Hf₂Pt₂Au (P4/mbm); PBE; density: 16.63 g/cm³; energy above competing phases: 44 meV/atom; cohesive energy: 6.29 eV/atom; states at Fermi level: 0.60 per eV per atom
BeCN₂ (Pbcm); r²SCAN; density: 2.19 g/cm³; cohesive energy: 5.84 eV/atom
In₇Si₈O₁₆Se₇ (P6̄); r²SCAN+rVV10; density: 3.96 g/cm³; energy above competing phases: 33 meV/atom; cohesive energy: 5.34 eV/atom
BeMoO₄ (P3₁21); r²SCAN; density: 3.27 g/cm³; energy above competing phases: 4 meV/atom; cohesive energy: 5.83 eV/atom
ScMgNiAl (Cmc2₁); r²SCAN; density: 3.76 g/cm³; cohesive energy: 3.89 eV/atom; states at Fermi level: 0.51 per eV per atom
TbCuZn (Imm2); r²SCAN; density: 8.57 g/cm³; energy above competing phases: 10 meV/atom; states at Fermi level: 0.63 per eV per atom
LaVO₃ (Pnma); r²SCAN+rVV10; density: 6.63 g/cm³; cohesive energy: 6.90 eV/atom
LiRuWO6 (P-31c); r²SCAN; density: 7.03 g/cm³; energy above competing phases: 55 meV/atom; cohesive energy: 5.46 eV/atom